First-principles data

Task: estimate the ωB97M-V//ωB97X-D3(BJ) result for gaseous Se(SH) (name: (sulfanyl)selenium) (remark: not checked against measurements).
Answer: vertical ionization energy 9.11 eV, vertical electron affinity 1.78 eV, adiabatic electron affinity 1.93 eV and anion vertical detachment energy 2.01 eV

Task: estimate the PBEsol result for anatase TiO2 with 2 Zn for Ti and 2 O vacancies in 8 formula units (lowest arrangement found, stress-free, space group P21, the ideal anatase cell's axes a ≤ b) (remark: not checked against measurements; the anatase cell is probably only metastable; the anatase cell is partly reconstructed).
Answer: lattice constant a 3.377 Å, lattice constant b 3.868 Å, lattice constant c 10.265 Å, volume per formula unit 33.51 Å³ and largest deviation of a cell angle from 90° 1.4 degrees

Task: estimate the r²SCAN + a Boltzmann size-effect model result for intermetallic CaAg (Cmcm) ((100) top surface, current in that plane and perpendicular to [001], single crystal with fully diffuse surfaces) (remark: not checked against measurements; its bulk resistivity comes from a calculation that missed its lab check).
Answer: thin-film resistivity at 295 K (5 nm thick) 23.8 μΩ cm, thin-film resistivity at 295 K (10 nm thick) 18.6 μΩ cm and thin-film resistivity at 295 K (20 nm thick) 15.9 μΩ cm

Task: estimate the dielectric-dependent range-separated hybrid r²SCAN result for an adatom of C on free-standing monolayer 1T-PtSe2.
Answer: most stable charge with Fermi level in mid gap 0.00 e, highest stable charge 1 e and lowest stable charge -1 e

Q: What does LAK on r²SCAN geometries give for an O atom (bonded to 2 In, 1 Ga and 1 Zn; 3.92 Å from the defect) at interstitial H (charge +1; as a hydroxyl; nearest metals Ga at 2.5 Å, Ga at 2.5 Å, In at 2.6 Å, Ga at 2.9 Å and Ga at 3.3 Å) in amorphous oxide with a metal composition of In:Ga:Zn = 1:2:1 (remark: such values missed their lab check; a learned potential made the glass)?
A: The quadrupole coupling C_Q of ¹⁷O is 1.78 MHz.

Q: What does rev-vdW-DF2 with spin-orbit coupling give for a vertical stack of GaSe-type monolayer AlS (top) and polar monolayer α-In2Se3 (bottom) (2×2 on √3×√3 cells, rotated by 30°, the polar layer strained to fit, the polar layer's dipole towards GaSe-type AlS, which lies on its fourfold side) (remark: not checked against measurements)?
A: The valence band maximum relative to the vacuum above (at 0.50 of the way from Γ to K in the supercell's folded zone) is -5.346 eV, the share of the valence band maximum on layer 1 from the bottom is 100 %, the share of the valence band maximum on layer 2 from the bottom is 0.00 %, the conduction band minimum relative to the vacuum above (at Γ in the supercell's folded zone) is -4.606 eV, the share of the conduction band minimum on layer 1 from the bottom is 95 % and the share of the conduction band minimum on layer 2 from the bottom is 5 %.

Q: What does r²SCAN give for an O atom (bonded to 2 Ga and 1 Zn; 3.38 Å from the defect) at an O vacancy holding two H (charge +2; as one H on metal and a hydroxyl; the missing O was bonded to 2 In and 1 Zn; nearest metals In at 2.0 Å, Zn at 2.5 Å, Zn at 2.8 Å, Zn at 3.7 Å and Ga at 4.0 Å) in amorphous InGaZnO4 of low density (4.75 g/cm³) (remark: such values missed their lab check; a learned potential made the glass; includes a lasting rearrangement of the glass)?
A: The quadrupole coupling C_Q of ¹⁷O is 4.21 MHz and the field-gradient asymmetry η is 0.88.

Q: What does RPBE on rescaled r²SCAN geometries give for interstitial Cl in PtAl2 (Fm-3m) (most stable site, Cl taken from Cl2 gas) (remark: not checked against measurements; a lower, broken-up form of the interstitial isn't counted)?
A: The solution energy (without zero-point energy) is 2.52 eV and the solution energy (with zero-point energy from r2SCAN) is 2.54 eV.

Task: estimate the RPBE at r²SCAN's lattice result for the Ge–Si complex (Ge_Al–Si_Al) in wurtzite AlN (P63mc) (charge 0, Cs symmetry, local vibrational mode: the only one, mainly a stretch of N-Si).
Answer: harmonic wavenumber 957 cm-1

Task: estimate the a collision-limit estimate on ωB97M(2)//PBE0-D3(BJ) result for the gas-phase reaction V(CF3)4 → V(CF3)3 + CF3 (remark: not checked against measurements; the functionals disagree widely; a species has a lower, rearranged form).
Answer: log10 of an upper bound on the high-pressure rate constant in s⁻¹ (200 °C) -6.3, log10 of an upper bound on the high-pressure rate constant in s⁻¹ (300 °C) -1.6 and log10 of an upper bound on the high-pressure rate constant in s⁻¹ (400 °C) 1.7

Q: What does RPBE ΔSCF on r²SCAN+rVV10 geometries give for an N atom (bonded to 2 C and Si, and to Rh of the surface; one of 2 alike) of intact adsorbed SiH(NMe2)3 on clean (111) surface of rhodium (coverage 1.01 per nm²) (remark: its lab check passed, but had no case like this; partly dissociated, with a bond stretched by over 18%; at best metastable, as a reacted form is lower)?
A: The core-level N 1s binding energy (from the Fermi level, calibrated to one measured line) is 398.24 eV.

Q: What does PBEsol on rescaled RPBE geometries give for an interstitial N atom (N_i) in Fe (Im-3m) (ferromagnetic, under 1 bar of N2, if no compound forms) (remark: the same calculation in RPBE missed its lab check on heats of solution)?
A: The log10 of the solubility in N atoms per host atom (100 °C) is -3.7, the log10 of the solubility in N atoms per host atom (400 °C) is -3.8 and the log10 of the solubility in N atoms per host atom (800 °C) is -3.7.

Q: What does a collision-limit estimate on ωB97M-V//PBE0-D3(BJ) give for the gas-phase reaction PbF2 → PbF + F (remark: not checked against measurements; spin-orbit coupling is treated only roughly)?
A: The log10 of an upper bound on the high-pressure rate constant in s⁻¹ (200 °C) is -31.1, the log10 of an upper bound on the high-pressure rate constant in s⁻¹ (300 °C) is -22.9 and the log10 of an upper bound on the high-pressure rate constant in s⁻¹ (400 °C) is -17.1.

Task: estimate the r²SCAN on r²SCAN+rVV10 geometries result for a surface Mo atom (bonded to 10 Mo, and to F of the adsorbate; level with the adsorbate-free surface's top heavy atom; one of 2 alike) beside intact adsorbed hexafluorobutadiene on clean (110) surface of molybdenum (coverage 0.89 per nm²) (remark: at best metastable, as a reacted form is lower).
Answer: Bader charge of Mo (ground state) 0.12 e, Bader charge of Mo (with the core hole, counting its charge) -0.30 e and range of the initial-state Mo 3d5/2 shifts over the like atoms (highest less lowest) 0.13 eV

Task: estimate the r²SCAN+rVV10 result for the reaction La-O + H2O → La-OH + H-O of one molecule with one La-O bond in glassy LaAlO3 (at one 2.48 Å bond picked as typical, with the attacked La bonded to 8 O, and the leaving O to 4 La at angles of 94°, 98° and 147° to the bond, at the transition state) (remark: a learned potential made the glass; other bonds change too; the attacked bond doesn't fully break).
Answer: imaginary wavenumber with the rest of the glass held still 379 cm-1, distance from the attacked La to the leaving O 2.67 Å, distance from the attacked La to the molecule's O 2.67 Å, distance from the molecule's O to the transferred H 1.12 Å and distance from the leaving O to the transferred H 1.35 Å

Q: What does HSE06 give for Au adsorbed on free-standing single-layer 2H-WSe2 (remark: such sites, shapes and spins missed their lab check)?
A: The height of the Au atom above the sheet's outer atomic plane (charge 0) is 2.37 Å, the Bader charge of the Au atom (charge 0) is -0.11 e, the net spin moment (charge -1) is 0.0 μB, the distance from the Au atom to its nearest neighbour, Se (charge -1) is 2.97 Å, the height of the Au atom above the sheet's outer atomic plane (charge -1) is 2.33 Å and the Bader charge of the Au atom (charge -1) is -0.45 e.

Task: estimate the r²SCAN+rVV10 result for Al0.75Sc0.25N (wurtzite), B content 8.33% of cation sites ((0001) film at -3% biaxial strain, one quasi-random Al32Sc12B4N48 cell).
Answer: effective coordination number of N 3.2 and mean bond length of N 1.816 Å

Q: What does PBE0-D3(BJ)//ωB97X-D3(BJ) give for the gas-phase dissociative electron attachment e⁻ + Si(NH2)(OMe)3 → Si(OMe)3⁻ + NH2 (remark: not checked against measurements)?
A: The thermochemical threshold energy at 0 K is 3.43 eV.

Task: estimate the HISS result for one N atom replacing one O atom in amorphous In-Zn oxide (In:Zn atomic ratio 5:1) (at an O site originally bonded to Zn at 1.93 Å, In at 2.10 Å, In at 2.14 Å) (remark: a learned potential made the glass; not checked against measurements, and a related check on crystals missed; one site in one model).
Answer: reaction energy of filling the O vacancy (negative if favourable) (from ½N2, charge 0 when empty and -1 when filled, Fermi level at the conduction band minimum) 0.74 eV and reaction energy of filling the O vacancy (negative if favourable) (from ½N2, charge +2 when empty and -1 when filled, Fermi level at the conduction band minimum) 1.63 eV

Q: What does RPBE//rev-vdW-DF2 give for the reaction AlH(Me-amd)* → Al(Me-amd)* + H* on Al-terminated θ-CuAl2(001) (Me-amd: N,N'-dimethylacetamidinate) (remark: the top lies below the separated reactants or products)?
A: The activation barrier from the adsorbed reactant is 0.25 eV.

Q: What does r²SCAN give for antipolar orthorhombic (Pbca) ZrO2 doped with 6.25 cat.% Sc, charge-compensated by oxygen vacancies on 1.56% of the O sites (clamped to the polar phase's (001) plane at +1% biaxial strain, in its own lowest orientation, one quasi-random Zr30Sc2O63 cell) (remark: not checked against measurements)?
A: The shortest edge of the pseudocubic cell is 5.012 Å, the middle edge of the pseudocubic cell is 5.121 Å and the longest edge of the pseudocubic cell is 5.329 Å.

Task: estimate the ωB97M-V//ωB97X-D3(BJ) result for gaseous LaH(vinyl)2 (name: hydridodivinyllanthanum).
Answer: change in the cation's energy on relaxing from the neutral's geometry (the cation is rearranged) -3.60 eV and change in the anion's energy on relaxing from the neutral's geometry -0.09 eV

Q: What does ωB97X-D3(BJ) give for gaseous SiCl2I⁺ (singlet, cation of: dichloroiodosilyl radical)?
A: The zero-point energy is 0.142 eV.

Task: estimate the detailed balance with unit sticking on rev-vdW-DF2 result for H2O adsorbed on Mo/Si-terminated tetragonal MoSi2(110) (remark: this method missed its lab check on binding energies).
Answer: log10 of the desorption rate constant in s⁻¹ (200 °C) 8.1, log10 of the desorption rate constant in s⁻¹ (300 °C) 9.3 and log10 of the desorption rate constant in s⁻¹ (400 °C) 10.0

Task: estimate the ωB97M-V//r²SCAN+rVV10 result for the SiCl4/anatase TiO2(101) adsorption system with a bare substrate (coverage 0.86 per nm², intact) (remark: not checked against measurements; at best metastable, as a reacted form is lower in r2SCAN+rVV10).
Answer: adsorption energy (negative if bound) -0.71 eV

Q: What does harmonic transition-state theory on r²SCAN+rVV10//rev-vdW-DF2 give for Ta(CH3O)3(ads) → Ta(CH3O)2(ads) + CH3O(ads) on ε-TaN(10-11) (N termination) (remark: the same calculation in rev-vdW-DF2 missed its lab check on barriers)?
A: The log10 of the forward rate constant in s⁻¹ (200 °C) is 7.3, the log10 of the forward rate constant in s⁻¹ (300 °C) is 8.3, the log10 of the forward rate constant in s⁻¹ (400 °C) is 9.0 and the log10 of the backward rate constant in s⁻¹ (300 °C, per site at unit coverages) is 3.7.

Task: estimate the LC-ωPBE-D3(BJ)/SMD//B3LYP-D4 with no outer waters and a literature proton hydration energy result for the acid–base equilibrium [Ga(CH3N5)(OH)(H2O)4]²⁺ ⇌ H⁺ + [Ga(CH3N5)(OH)2(H2O)3]⁺ in aqueous medium (ligand, in any protonation state: 5-aminotetrazolate) (remark: the same calculation in ωB97M-V/SMD missed its lab check; the method's mean absolute error on like measurements is 4.1 log units).
Answer: pKa at 25 °C 4.0

Task: estimate the B3LYP-D4/C-PCM result for the TS2 structure for aqueous-phase Si–O scission of Si(OH)3-OSiH3 (a molecular model of SiO2) by the OH⁻ anion (1 further explicit water, etchant at 1 mol/L, associative path; at this point: Si-O breaks).
Answer: Si-O distance (bond to the leaving group) 2.258 Å and magnitude of the imaginary frequency 187 cm-1

Q: What does RPBE//rev-vdW-DF2 give for the reaction 4/3 NiAl(s) + Al(CH3)2Cl(g) → 2/3 Ni2Al3(s) + 1/3 AlCl3(s) + 1/2 C(s) + 3/2 CH4(g) (remark: this method missed its lab check, putting depositions too far uphill)?
A: The electronic reaction energy is -0.90 eV, the reaction free energy with each gas at 1 bar (200 °C) is -0.70 eV, the reaction free energy with each gas at 1 bar (300 °C) is -0.67 eV and the reaction free energy with each gas at 1 bar (400 °C) is -0.63 eV.

Q: What does HSE06 give for Cd-site Ti (Ti_Cd) in hexagonal CdS (remark: this method missed its lab check on levels)?
A: The zero phonon line (electron capture at charge +2) is 1.44 eV, the relaxation energy (electron capture at charge +2) is 0.51 eV, the mean phonon energy (electron capture at charge +2) is 41 meV, the lower bound on the Huang Rhys factor (electron capture at charge +2) is 12.4, the classical barrier to nonradiative capture (electron capture at charge +2) is 0.43 eV and the emission peak if radiative (electron capture at charge +2) is 0.93 eV.

Task: estimate the PBEsol ΔSCF on HSE06 geometries result for a Ga atom (bonded to 3 O at 1.91 to 2.00 Å and 1 In at 2.96 Å; 1.6 Å from the defect's centre; 6.6 Å into the amorphous InGaZnO4 from the interface) at an O vacancy (charge 0; 6.5 Å into the amorphous InGaZnO4 from the interface) in a stack of a-HfO2/a-InGaZnO4 stack (remark: atoms' shifts narrowly missed their lab check; one small model of the interface).
Answer: core-level Ga 2p binding-energy shift (relative to the same atom without the defect) -0.42 eV, initial-state part of the Ga 2p shift (relative to the same atom without the defect) 0.28 eV and final-state (screening) part of the Ga 2p shift (relative to the same atom without the defect) -0.70 eV

Task: estimate the HSE06 on r²SCAN geometries result for a Ga atom (bonded to 4 O at 1.82 to 1.91 Å) (the higher in coupling of 2 such) in non-crystalline Ga2O3 (defect-free, quenched sample 2) (remark: such values missed their lab check; a learned potential made the glass).
Answer: quadrupole coupling C_Q of ⁷¹Ga 22.9 MHz